- Na2Th8C5N18 in R-3m, no. 166: PBE0 PBE0 band gap 3.60 eV